Al₂NbTi (Cmmm) by DFT (PBE) → calculated E_gap 0.00 eV